bare W(110) surface, tetrakis(tert-butoxo)hafnium adsorbed on a full inhibitor layer of acetic acid (bound by AcOH → C2H3O2* + ½ H2; 7.4 per nm²), less one molecule per cell,, 1.48 nm² cell | rev-vdW-DF2//r2SCAN+rVV10 (remark: not checked against measurements) | energy of molecular adsorption, with negative values meaning bound: -0.52 eV
the transition state of the gas-phase abstraction Ir(EtCp)(cod) + CH3 → Ir(cyclo[C(CH2CH2)CHCHCHCH])(cod) + CH4, doublet path; cod: 1,5-cyclooctadiene | ωB97X-D3(BJ) | absolute value of the imaginary frequency: 1847 cm⁻¹ | sum of Hirshfeld charges on the atoms of the first reactant: 0.03 e | spin density summed over the first reactant's atoms: 0.51
amorphous InGaZnO₄ generated with a cooling rate of 3 K/ps, Ga atom (neighbours O at 1.83, 1.86 and 1.86 Å; nearest metal Zn at 2.88 Å; 1.87 Å from the defect) with the most spin in its sphere at an O vacancy (charge +1; the missing O was bonded to 1 In, 1 Ga and 2 Zn; nearest metals Ga at 1.9 Å, Zn at 2.0 Å, Zn at 2.3 Å, In at 2.5 Å and Zn at 3.0 Å) | HSE06 on r2SCAN geometries (remark: not checked against measurements; a learned potential made the glass; this method's Ga and In couplings were 30 to 70% too small in two measured radicals; the isotropic part lacks core polarization; this form is never the stable one in HSE06) | isotropic average Tr(A)/3 of the ⁶⁹Ga hyperfine tensor: 1372 MHz | gallium-69 principal hyperfine value of least magnitude: 1313 MHz | ⁶⁹Ga hyperfine principal value (intermediate in magnitude): 1317 MHz | principal value of A(⁶⁹Ga) with the largest magnitude: 1485 MHz
amorphous In-Ga-Zn oxide (In:Ga:Zn = 10:1:1), In atom (with a share of the trapped electrons; neighbours O at 2.16, 2.23, 2.33 and 2.55 Å; nearest metal In at 3.20 Å; 3.32 Å from the defect) at interstitial H (charge -1; as a hydroxyl; nearest metals In at 2.5 Å, In at 2.8 Å, In at 2.8 Å, Ga at 2.8 Å and Zn at 2.9 Å) | r2SCAN ΔSCF (remark: not checked against measurements; a learned potential made the glass; it may ionize in a larger cell; metals trap two of the electrons, and in HSE06 such forms are almost never as stable as charge +1; includes a lasting rearrangement of the glass; without the cell's charged background, about 0.2 eV higher per unit of positive charge) | In 3d core-level shift (CLS) from the mean In binding energy in the pristine film: -0.66 eV
amorphous In-Ga-Zn oxide (In:Ga:Zn = 4:1:1), In atom (bonded to 5 O; 3.53 Å from the defect) at interstitial H (charge -1; as a hydroxyl; nearest metals In at 2.6 Å, In at 2.6 Å, Zn at 2.7 Å, In at 2.8 Å and In at 2.8 Å) | HSE06 on r2SCAN geometries (remark: such values missed their lab check, which had only other elements; a learned potential made the glass; metals trap two of the electrons, and in HSE06 such forms are almost never as stable as charge +1) | nuclear quadrupole interaction constant C_Q(¹¹⁵In): 170 MHz
pristine Mo(110), Si atom (bonded to 2 H, and to 3 Mo of the surface) of intact adsorbed SiH4, coverage 0.89 per nm² | RPBE ΔSCF on r2SCAN+rVV10 geometries (remark: not checked against measurements; partly dissociated, with a bond stretched by over 18%; at best metastable, as a reacted form is lower) | Si 2p3/2 BE shift from Si with 4 bonded H neighbors in SiH₄ vapor (WF of the adsorbate-free surface added): -2.53 eV
amorphous SiO₂ surface at a coverage of 4.1 OH per nm², Ru atom (in a molecule with no bond to the surface; bonded to 10 C) of intact adsorbed (2,4-dimethylpentadienyl)(ethylcyclopentadienyl)ruthenium, coverage 0.69 per nm² | r2SCAN on r2SCAN+rVV10 geometries (remark: one small patch, and a learned potential made the glass; the surface is metastable, as it has a lower form) | ground-state Bader charge of Ru: 0.59 e | QTAIM charge of Ru in the presence of the core hole, including the hole's charge: 0.32 e | Bader electrons gained by the adsorbate upon core-hole creation (overestimates the charge transfer): 0.08
monoclinic HfO₂, interstitial Ru atom (Ruᵢ), net spin 0 μB at charge 0 and 1 μB at charge -1, in a metastable form at charge 0 | DD-r2SCAN (remark: a lower electronic state was found; one charge is never the lowest (negative U); the host also self-traps holes; such values missed their lab check) | free-to-bound emission linewidth at 0 K (hole capture in charge state -1): 0.49 eV
monoclinic ZrO2 (P21/c), interstitial Ar | r2SCAN | distance between Ar and its nearest neighbor O in the -1 charge state: 2.41 Å
cell of 16 MgO formula units in the NaCl structure with 4 Be substituting for Mg, one quasi-random cell, (111) film at +1% biaxial strain, space group P1 | PBEsol (remark: not checked against measurements; for one orientation of the dopants) | softest optical mode frequency at Γ (32 atoms per cell, LO-TO splitting not included): 165 cm⁻¹ | highest optic-mode wavenumber at the Brillouin-zone centre (cell of 32 atoms, LO–TO splitting omitted): 946 cm⁻¹
(0001)-oriented Ru with a (2×2) superstructure of hcp-bound O (one O per four surface Ru atoms), MoOCl4 adsorbed, 1.01 nm² cell | r2SCAN+rVV10 | minimum interatomic distance between Mo of the adsorbed molecule and O of the substrate surface: 2.06 Å | minimum interatomic distance between Mo of the adsorbed molecule and Ru of the substrate surface: 2.78 Å | minimum interatomic distance between Cl of the adsorbed molecule and Ru of the substrate surface: 2.44 Å | max. Δd/d_0 of the molecule's Mo-Cl bonds on adsorption: 16 % | adsorbate net charge from Bader analysis: -0.66 e
O interstitial in amorphous In-Ga-Zn-O (In:Ga:Zn = 5:1:3), at a site where it rests at charge 0 as a peroxide ion, with O bonded to In at 2.17 Å, In at 2.21 Å, and O bonded to Zn at 2.00 Å, Zn at 2.07 Å, Zn at 2.19 Å | HSE06 (relaxed in HSE06) (remark: a learned potential made the glass; not checked against measurements, and a related check on crystals missed; the RPA puts such levels lower in energy; one site in one model) | (-2/0) charge transition level below the CBM: 0.96 eV
N₂ molecule at an interstitial site in amorphous InGaZnO with an In:Ga:Zn ratio of 3:1:1, charge 0, as an N2 molecule, with N bonded to In at 2.62 Å, and N bonded to no metal | r2SCAN (remark: a learned potential made the glass) | distance between the two bonded nitrogen atoms: 1.096 Å | highest harmonic vibrational frequency of the defect atoms (host fixed): 2363 cm⁻¹ | mean q_Bader of that N: -0.05 e
the gas-phase reaction P(NiPr2)3 → P(NHiPr)(NiPr2)2 + propene | PBE0-D3(BJ) (remark: not checked against measurements) | reaction enthalpy ΔH_r at T = 298 K: 48.7 kJ mol⁻¹ | ΔS(298 K, 1 bar) for the reaction: 210 J/(mol K)
gas-phase dissociative electron attachment e⁻ + Zn(Me-amd)2 → Zn(Me-amd)⁻ (rearranged) + Me-amd, Me-amd: N,N'-dimethylacetamidinato | PBE0-D3(BJ)//ωB97X-D3(BJ) (remark: not checked against measurements) | thermochemical threshold E_th(0 K): 2.29 eV
amorphous In-Ga-Zn oxide (In:Ga:Zn = 1:3:6), O atom (bonded to 1 In and 3 Zn at 1.91 to 2.22 Å), defect-free, quenched sample 1 | HSE06 on r2SCAN geometries (remark: such values missed their lab check; a learned potential made the glass) | nuclear quadrupole coupling constant C_Q of ¹⁷O: -3.66 MHz
H-Si(110) surface with each top Si atom singly terminated, etch step H2O2(g) → H2O (near the surface, with no covalent bond to it) + O (on the site's own Si and its neighbour Si), with the surface's Si-Si (the named bond) parted (the first reaction of H2O2 near the Si-Si chain bond of (*Si)(*SiH)SiF2; once the site has reacted with 1 HF), 1.25 nm² cell | HSE06-D3(BJ)//r2SCAN+rVV10 (remark: not checked against measurements) | adsorption energy of the pre-reaction complex (negative if exothermic): -0.28 eV | E_rxn (product minus isolated reactants): -5.47 eV
β-Si₃N₄, interstitial Ta atom (Taᵢ), charge -2, spin 1/2, about C1 symmetry, nucleus: Si with 4 N at 1.83 to 1.93 Å, 2.85 Å from the atom with the most spin | HSE06 (remark: a lower, rearranged state exists; the isotropic part lacks core polarization) | ²⁹Si isotropic hyperfine coupling constant: 39.8 MHz | anisotropic HF interaction constant b for ²⁹Si (defined by A∥ = a + 2b): 1.46 MHz
α-Al₂O₃, interstitial Au atom (Auᵢ), net spin 1 μB at charge +2 and 0 μB at charge +1 | r2SCAN + one-dimensional multiphonon theory with HSE06 coupling (remark: the same atoms are lower as another defect; it has rearranged away from the named sites; such values missed their lab check badly, and real capture can be far faster) | hole capture cross section by direct multiphonon emission at 300 K for the defect in charge state +1: 6e-21 cm²
PH3 adsorbed on Al/Rh-terminated RhAl(110) | RPBE//rev-vdW-DF2 (remark: the same calculation in rev-vdW-DF2 missed its lab check) | E_ads (negative if bound): -1.09 eV
gas-phase reaction ReCl5 → ReCl4 + Cl | ωB97M-V//PBE0-D3(BJ) (remark: a ground state's spin is unsure) | bond dissociation energy at 298 K (as an enthalpy): 248.6 kJ mol⁻¹ | ΔG_rxn at 298 K and 1 bar: 204 kJ mol⁻¹ | ΔG_rxn at 500 K and 1 bar: 176 kJ mol⁻¹ | ΔG_rxn at 700 K and 1 bar: 148 kJ mol⁻¹
gas-phase dissociative ionization e⁻ + MoOCl(NMe2) → MoOCl⁺ + NMe2 + 2 e⁻ | B2GP-PLYP-D3(BJ)//ωB97X-D3(BJ) (remark: not checked against measurements; a ground state's spin is unsure) | thermochemical threshold E_th(0 K): 11.70 eV
the reaction cyclo[C(CHCH)CCHCHCH]* + O* → cyclo[C(CCH)CCHCHCH]* + OH* on Rh(211) | r2SCAN+rVV10//rev-vdW-DF2 (remark: the same calculation in rev-vdW-DF2 missed its lab check; the slab's lower magnetic state isn't used) | ΔE‡ from the separately adsorbed reactants: 1.42 eV
a-InGaZnO (In:Ga:Zn = 4:2:3) with one O atom replaced by N, at an O site originally bonded to Ga at 1.85 Å, Zn at 1.87 Å, In at 2.14 Å, Fermi level at the conduction band minimum, against ½N2 and ½O2 | r2SCAN (remark: a learned potential made the glass; not checked against measurements, and a related check on crystals missed; one site in one model) | charged-state formation energy (q = +1): 5.30 eV | charged-state formation energy (q = -1): 4.16 eV
reaction MoO(OH)* → MoO* + OH* on Mo/Si-terminated tetragonal MoSi2(110) | rev-vdW-DF2 (remark: this method puts whole depositions too far uphill) | ΔE of reaction with adsorbates at infinite separation: 1.18 eV
gas-phase reaction WF6 + SiH(OSiH3)3 → WHF5 + SiF(OSiH3)3, second reactant: a molecular model of a hydride; surface modeled: silica | ωB97X-D3(BJ) | activation entropy ΔS‡ at 298 K and 1 bar for the singlet pathway from isolated reactants: -173.6 J/(mol K) | ZPVE term in the enthalpy barrier for the singlet channel with respect to infinitely separated reactants: 5.5 kJ mol⁻¹
single gas-phase pair of neutral Fe and Mo atoms, lowest electronic state found, positive if the Mo end is positive | scalar-relativistic r2SCAN | dipole moment function μ(R) at R = 0.6 Å: 3.57 D | dipole moment function μ(R) at R = 0.7 Å: 1.03 D | dipole moment function μ(R) at R = 0.8 Å: 1.32 D | dipole moment function μ(R) at R = 0.9 Å: 1.37 D | dipole moment function μ(R) at R = 1 Å: 1.06 D | dipole moment function μ(R) at R = 1.1 Å: 1.20 D
h-BN-like Al₀.₇₅Sc₀.₂₅N with 2.08% Gd substitution on the cation sublattice, layers constrained to be planar, stress-free, one quasi-random Al35Sc12GdN48 cell | r2SCAN+rVV10 | effective coordination number of Al: 4.6 | mean bond distance of Al to its bonded neighbours: 1.972 Å | effective coordination number of Sc: 4.8 | mean bond distance of Sc to its bonded neighbours: 2.105 Å | effective coordination number of Gd: 4.9 | mean bond distance of Gd to its bonded neighbours: 2.221 Å
YRuGa3 (Pm-3m), r2SCAN structure | HSE06 + Boltzmann transport with a constant mean free path (remark: the same calculation in r2SCAN missed its lab check; the mean Hall coefficient's sign depends on the scattering that is assumed) | ordinary Hall coefficient R_0 in the weak-field limit at 295 K (negative for electron-like carriers): 0.135 ×10⁻¹⁰ m³/C
fluorinated hexagonal wurtzite (P6_3mc) ZnO(101̄0) with 11.9 F/nm², ligand transfer F* + GaCl3 → Cl* + GaFCl2, which hands Cl to a top Zn atom (originally bonded to 4 F and 1 O), 1.34 nm² cell | HSE06-D3(BJ)//r2SCAN+rVV10 (remark: not checked against measurements; a surface atom is also pulled from its site; other bonds change too; the product has a lower form; the surface is metastable, as it has a lower form) | reaction energy from the separated reactants to the separated products: 1.23 eV | desorption energy of the gaseous reaction product: 2.50 eV
gaseous CFCl⁺, doublet, cation of: chlorofluoromethylene | ωB97X-D3(BJ) | harmonic vibrational frequency of mode 1 of 3 (ascending order): 481 cm⁻¹ | harmonic vibrational frequency of mode 2 of 3 (ascending order): 963 cm⁻¹ | harmonic vibrational frequency of mode 3 of 3 (ascending order): 1558 cm⁻¹
polar orthorhombic (Pca21) Hf0.5Zr0.5O2 with Sr on 3.12% of the cation sites and compensating vacancies on 1.56% of the O sites, (111) film at 0% biaxial strain, one quasi-random Zr16Hf15SrO63 cell, single domain, axis 1 the long one and 3 along the polarization as counted from fluorite | LDA (remark: not checked against measurements) | piezoelectric constant e33: -1.61 C m⁻² | piezoelectric constant e31: -1.04 C m⁻² | piezoelectric constant e32: -1.60 C m⁻² | piezoelectric constant e15: -0.15 C m⁻² | piezoelectric constant e24: 0.68 C m⁻²